Q: What does r2SCAN ΔSCF on r2SCAN+rVV10 geometries give for a surface Hf atom (bonded to 4 O, and to C of the adsorbate; 0.8 Å below the adsorbate-free surface's top heavy atom) beside reacted AlEt3 (split into C4H10Al (on Hf and O) and C2H5 (on Hf)) on bare monoclinic HfO2(001) (coverage 0.95 per nm²) (remark: its lab check passed, but had no case like this; the surface is metastable, as it has a lower form; other products may be lower; less sure for a transition metal in a compound)?
A: The Hf 4f7/2 CLS relative to the substrate component is -0.34 eV, the initial-state contribution to the Hf 4f7/2 core-level shift relative to the substrate peak is -0.48 eV and the final-state relaxation term in BE(Hf 4f7/2) − BE(substrate Hf 4f7/2) is 0.14 eV.